DFT results

HSE06 run on Fe4Ge [I4/m], parallel spin alignment finished: DOS within ~0.4 eV of E_F = 0.392 states/eV per atom, spin polarization around the Fermi energy = -44.21 %, largest local magnetic moment (spin contribution) = 2.892 μ_B
HSE06 run on MgZnS2 [P3m1] finished: lattice constant a = 3.927 Å, cell length c = 6.392 Å, density = 2.992 g cm⁻³, mean NN distance = 2.376 Å
HSE06+D3(BJ) run on HfPt2Se6 [C2/m] finished: computed direct band gap = 1.609 eV
revTPSS run on InScGe2O7 [C2] finished: computed VBM–CBM gap = 3.15 eV
PBEsol run on Ir2PtNi [Pmm2] finished: B_0 = 319 GPa
rSCAN run on Hg2Li2SrP2 [R-3m] finished: DOS within ~0.2 eV of E_F = 0.553 states/eV per atom
PBEsol run on Rb2LiCrI6 [P-3m1], -0.75% (0001) biaxial strain finished: magnetization M = 0.30 μB per atom
HSE12 run on Zr3AlO [Cmcm], +1.5% biaxial strain in (001), no Poisson relaxation finished: DOS within ~0.2 eV of E_F = 0.387 states/eV per atom, total energy per atom referenced to zero strain = 8.127 meV per atom, ⟨σ_∥⟩ (tension positive) = 4.908 GPa
TM run on Ir6Al5Si [Cmmm] (remark: doubtful: it includes the strain energy of another functional's geometry) finished: formation energy per atom = -0.83 eV atom⁻¹
DD-RSH-CAM run on C6H6Br2N2O [P-1], at the lattice parameters of C6H6I2N2O finished: computed VBM–CBM gap = 5.93 eV
PET-OMat-S (machine-learned potential) run on Ti2VAu [P4_2/mmc] finished: cell volume per atom = 15.9 Å³ per atom
PBEsol run on Cd2Hg2SeTe3 [Ima2] finished: formation energy per atom = -0.26 eV atom⁻¹
vdW-DF3-opt1 run on Ru5Pt4 [I4/mmm] finished: cell volume per atom = 14.2 Å³ per atom
PBEsol+DMFT run on Hf2FeIr3 [Cmmm] finished: largest long-lived d-shell local moment in the paramagnetic state = 2.307 μ_B, largest instantaneous d-shell moment m_inst = 2.595 μ_B
EAM (force field) run on AgCu [P2_1/m] finished: Hill shear modulus = 34.15 GPa, Young's modulus E in the Hill approximation = 94.11 GPa, ν (Hill average) = 0.378, longitudinal sound speed in the polycrystalline material = 4.213 km s⁻¹, transverse elastic wave velocity in the polycrystal = 1.868 km s⁻¹, elastic Debye temperature θ_D = 257.1 K
PBEsol run on Cd6SSeTe4 [Cm] finished: first-shell ⟨d⟩ at the Cd site = 2.774 Å
HSE06@PBE run on tetragonal TlInSe2 [I4/mcm] finished: computed direct band gap = 1.128 eV; vs observed: smallest direct gap 1.36 eV (TlSe type, single crystal, forbidden direct transition fit, optical absorption)
PET-OMat-S (machine-learned potential) run on BaCaSr2Zn2Bi4 [Cm], +3% biaxial strain in the (001) plane finished: total energy per atom referenced to zero strain = 9.199 meV per atom, ⟨σ_∥⟩ (tension positive) = 1.470 GPa
PBEsol run on In7Sn5 [Pmm2] (remark: doubtful) finished: DOS within ~0.4 eV of E_F = 0.457 states/eV per atom
SG4 run on BaRu2Sb2 [I4/mmm] finished: formation energy per atom = -0.43 eV atom⁻¹
r2SCAN+rVV10 run on Ge5Si2C7 [R3m] finished: computed VBM–CBM gap = 0.00 eV
HSE06+D3(BJ) run on SiS [Cmc2_1], uniaxial [100] strain of +2.25% (remark: doubtful: the cells may differ in a second way, such as a distortion that only some of them made, so their differences needn't come from the stated change) finished: computed VBM–CBM gap = 0.63 eV
EAM (force field) run on NiCu4Al2 [R-3m], uniaxial [11-20] strain of +1.6% finished: cell volume per atom = 13.2 Å³ per atom
rev-vdW-DF2 run on Ge2BiSb3Te8 [Pm] finished: formation energy per atom = -0.13 eV atom⁻¹
r²SCAN run on BaCo4O7 [P63/m] (remark: not the ground state) finished: density = 5.580 g cm⁻³, mean NN distance = 1.943 Å, lattice constant a = 4.939 Å, cell length c = 13.66 Å, first-shell ⟨d⟩ at the Co site = 1.880 Å
optB86b-vdW run on Fe3Pt4Si [I4/mmm] finished: magnetization M = 1.18 μB per atom
PET-OMat-S (machine-learned potential) run on BeCd4S5 [R3m] finished: cell volume per atom = 23.8 Å³ per atom
r2SCAN+D3(BJ) run on CH4N2O [P-421m], at 3 GPa finished: electron effective mass = 0.75 mₑ
PBEsol run on RbBrF2 [R-3m] finished: cell volume per atom = 27.0 Å³ per atom
r²SCAN run on YCd2 [Cmcm] finished: density = 7.237 g cm⁻³, mean NN distance = 3.024 Å, lattice constant a = 4.552 Å, unit-cell parameter b = 12.84 Å, cell length c = 4.926 Å, Cd-site bond length averaged over the 12 nearest neighbours = 3.239 Å
EAM (force field) run on TaMo2W3Al2 [C2], -0.5% (001) biaxial strain finished: cell volume per atom = 16.7 Å³ per atom
WC run on Ca2Co3Cd [R-3m], spins parallel finished: magnetization M = 0.56 μB per atom